Computed values

| Crystal | Symmetry | Case | Theory | Remark | Result |
|---|---|---|---|---|---|
| FeI2 | P-3m1 | sheet, 3 layers | LDA (VWN) | not the ground state | density of states within about 0.2 eV of the Fermi energy 1.268 states/eV per atom; spin polarization near the Fermi level -97.55 %; highest spin moment of any atom 3.394 Bohr magnetons |
| Ga2NP | No. 160 | - | r2SCAN+rVV10 | - | density of states within about 0.2 eV of the Fermi energy 0.061 states/eV per atom |
| SnCuO2 | P4mm | - | PBE+D3(BJ) | - | density of states within about 0.2 eV of the Fermi energy 0.387 states/eV per atom; mean Fermi velocity ⟨v_F⟩ 3.529 10⁵ m/s |
| CsCl-type SiCo | No. 221 | (110) face, 5.9 Å slab | r²SCAN | - | density of states within about 0.2 eV of the Fermi energy 0.430 states/eV per atom; spin polarization near the Fermi level -7.13 %; highest spin moment of any atom 0.801 Bohr magnetons |
| In2Al5 | C2/m | - | RPBE | - | density of states within about 0.2 eV of the Fermi energy 0.403 states/eV per atom |
| ScTaGe4 | F222 | (110) surface, 8.9 Å film | LDA | - | density of states within about 0.2 eV of the Fermi energy 0.512 states/eV per atom |
| TaV | No. 65 | (100) face, 9.6 Å slab | SCAN | - | density of states within about 0.2 eV of the Fermi energy 1.027 states/eV per atom |
| Pt2GeSi | Pmn21 | (100) surface, 7.2 Å film | GGA-PBEsol | - | density of states within about 0.2 eV of the Fermi energy 0.406 states/eV per atom |